{"formula": "ZnPt₂Ru", "sg": "I4̄m2", "xc": "HSE03", "electronic DOS in a window of about ±0.2 eV centered on the Fermi energy [states/eV per atom]": 0.527, "Fermi-surface average of v_F [10⁵ m/s]": 2.833}
{"formula": "NbHfN₂", "sg": "Pmm2", "xc": "LDA", "electronic DOS in a window of about ±0.2 eV centered on the Fermi energy [states/eV per atom]": 0.543, "Fermi-surface average of v_F [10⁵ m/s]": 3.343}
{"formula": "Zr6Ga2P", "sg": "P-62m", "xc": "LDA", "electronic DOS in a window of about ±0.2 eV centered on the Fermi energy [states/eV per atom]": 0.962}
{"formula": "L21 AlCo₂Mn", "case": "+2.4% biaxial strain in the (111) plane", "xc": "HSE06", "electronic DOS in a window of about ±0.2 eV centered on the Fermi energy [states/eV per atom]": 0.329, "spin polarization near the Fermi level [%]": -21.27, "highest spin moment of any atom [μ_B]": 4.042}